First-principles data

formula  space group  system  method  remark  result  experiment
Cr2FePdPt9Te20  P3m1  -  r²SCAN  -  ρ_calc 9.02 g cm⁻³; signed distance to the hull of all other phases (positive above) 61 meV atom⁻¹; crystal binding energy relative to isolated atoms 3.77 eV/atom; N(E_F) 0.37 per eV per atom  -
CoFeGaO7Sc2  P6_3mc  -  r2SCAN+U  -  μ₀M (noncollinearity allowed) 0.00 T; stabilization energy of the lowest collinear or noncollinear state relative to the ferromagnet 139 meV per magnetic atom  -
H3O3Tl  R-3  -  r2SCAN+rVV10  -  K_0 73 GPa  -
AsNb2P  Pmn2_1  -  r²SCAN  -  magnetic moment 0.00 Bohr magnetons per atom  -
B2Y3  Immm  -  r²SCAN  -  largest atomic magnetic moment 0.15 μ_B; magnetisation μ_0M 0.00 T; absolute value of the spin polarization at E_F 0.00 %  -
rock-salt lanthanum phosphide  -  -  HSE  -  heat of formation -1.79 eV/atom  formation enthalpy -72.2 kcal/mol (NaCl type)
Ca3O5Ru  P-1  -  r²SCAN  -  theoretical minimum direct band gap 0.69 eV  -
needle-like SrHfSe3  Pnma  -  r2SCAN+rVV10  -  mean atomic volume 25.4 Å³/atom  -
CrLu2N9Sc6  R-3  -  HSE  -  heat of formation -1.84 eV/atom  -
GeMnO5Sr  Cmce  -  r2SCAN+U  -  mean atomic volume 11.4 Å³/atom  -
Pb2F3  Pm  -  r2SCAN+rVV10  -  magnetic moment 0.00 Bohr magnetons per atom  -
Bi2O5Sn2  P2_1  -  r2SCAN+rVV10  -  ρ_calc 8.19 g cm⁻³; signed distance to the hull of all other phases (positive above) 76 meV atom⁻¹; crystal binding energy relative to isolated atoms 4.41 eV/atom  -
MnO4Sn  P2_1/c  -  r2SCAN+U  -  ρ_calc 6.17 g cm⁻³; signed distance to the hull of all other phases (positive above) 42 meV atom⁻¹  -
Li2NiMn2AlO8  P21  -  PBEsol+DMFT at 600 K  -  proportion of states on the magnetic ions at the poorer edge of the DMFT band gap, defined as 0 if the gap is absent or set by a broad band 40 %  -
O8Ti3Zn2 (101) surface  P2_1  -  r²SCAN  -  surface formation energy 0.34 J m⁻²  -
Ga2Si  Pmna  -  r²SCAN  -  magnetic moment 0.00 Bohr magnetons per atom  -
LiMnO4Rh  P4_122  -  r2SCAN+U  -  heat of formation -1.74 eV/atom  -
Ge2Mo3  C2/m  -  r²SCAN  -  mean atomic volume 15.3 Å³/atom  -
CuLa2NiO5 (10-1) surface  P2/c  -  r2SCAN+U  -  ionisation energy 5.01 eV  -
Cu3Si3Ti  P-1  -  r²SCAN  -  mean atomic volume 12.9 Å³/atom  -
MgSb2Sn2  R-3m  -  r2SCAN+rVV10  -  K_0 48 GPa  -
Cr2Ge3O9  C2/c  -  r²SCAN  -  K_0 231 GPa  -
sodium antimonate (NaSbO3)  Ima2  -  DD-RSH-CAM with spin-orbit coupling  -  theoretical DD-RSH-CAM direct–fundamental gap difference E_g,dir − E_g 0.35 eV  -
Ge4La5Y  P4/mmm  -  r²SCAN  the magnetic order is undecided  largest atomic magnetic moment 0.26 μ_B; magnetisation μ_0M 0.00 T; absolute value of the spin polarization at E_F 0.00 %; magnetic energy difference ΔE = E_other − E_FM (lowest-energy other order) -3 meV per magnetic atom  -
In2PtTe5  P-3m1  -  r2SCAN+rVV10  -  mean atomic volume 28.4 Å³/atom  -
Pa2Se3  Pnma  (301) surface  r²SCAN  -  surface formation energy 0.79 J m⁻²  -
Fe5O15Ta3 (111) surface  C2/c  -  r²SCAN  -  surface formation energy 0.90 J m⁻²  -
AlCu3O6  P-3m1  -  r²SCAN  -  magnetic moment 0.00 Bohr magnetons per atom  -
GaSb3Sr3  Cmce  no spin  r²SCAN  -  heat of formation -1.06 eV/atom  -
CaGe2InRu  Pmmn  -  r²SCAN  -  ρ_calc 6.42 g cm⁻³; signed distance to the hull of all other phases (positive above) 70 meV atom⁻¹; crystal binding energy relative to isolated atoms 4.13 eV/atom; N(E_F) 0.34 per eV per atom  -
P4PtSi2  C2/m  no spin  r2SCAN+rVV10  -  theoretical minimum direct band gap 1.30 eV  -
Co2NiO6Sn  C2/m  -  r2SCAN+U+rVV10  the magnetic order is undecided  largest atomic magnetic moment 2.47 μ_B; magnetisation μ_0M 0.44 T; absolute value of the spin polarization at E_F 100 %; magnetic energy difference ΔE = E_other − E_FM (lowest-energy other order) 4 meV per magnetic atom  -